Al3Ti4 [P6/mmm, No. 191] / PBEsol / volume: 15.9 Å3/atom
AgI2Li4N [Immm, No. 71] / DD-r2SCANH / calculated band gap: 3.27 eV
Ba3CaTe4 [P4/mmm] / PBEsol / E_form: -1.72 eV atom⁻¹
TaIrSi [F-43m], -1.5% biaxial strain in the (001) plane / PET-MAD-S 1.6 (machine-learned potential) / strain energy: 7.276 meV atom⁻¹ / mean in-plane stress σ_∥ (positive = tensile): -4.406 GPa
IrTi [Cmmm, No. 65] / MACE-MPA-0 (machine-learned potential) / lowest optical phonon frequency at Γ (imaginary shown as negative): 81.61 cm-1
Al3As5B2 [Imm2, No. 44], biaxial ε_∥ = +3%, (100) plane / HSE06 / lattice parameter a: 3.670 Å / cell length b: 19.25 Å / c-axis lattice parameter: 5.600 Å / volumetric mass density: 4.006 g/cm^3 / mean distance to the closest neighbouring atom: 2.244 Å / min. As–1NN distance: 2.142 Å
Be5Co [F-43m] / PBEsol / E_form: -0.19 eV atom⁻¹
GeSi5 [P3m1, No. 156] / HSE06 / lowest optical phonon frequency at Γ (imaginary shown as negative): 91.11 cm-1